Calculated properties

| crystal | symmetry | system | theory | result |
|---|---|---|---|---|
| CuCoGe2 | P21, #4 | - | DFT (r2SCAN) | largest atomic moment 0.80 μB; magnetisation 0.00 T; size of the spin polarisation at Fermi level 0.00 %; lead of parallel spins over the best other order -8 meV per magnetic atom |
| Lu8Ge3RuO20 | P1, #1 | - | DFT (r2SCAN) | bulk modulus 111 GPa |
| Al7Ga3Co2Zr2 (111) surface | Cmm2, #35 | spin-paired calculation | DFT (r2SCAN) | surface energy 1.45 J/m² |
| Sc2GeSe (100) surface | I41/amd, #141 | - | DFT (r2SCAN) | work function 4.07 eV |
| WTaN2 | R-3m, #166 | - | DFT (r2SCAN) | formation energy -0.70 eV per atom |
| Cd2Cs2O3 | P21/m, #11 | - | DD-r2SCANH with spin-orbit coupling | calculated band gap 3.23 eV |
| Ba6Li2NF11 | P-3m1, #164 | - | DFT (r2SCAN) | formation energy -3.42 eV per atom |
| CuBiBr4 | P-1, #2 | - | hybrid DFT (HSE06) | calculated band gap 2.84 eV |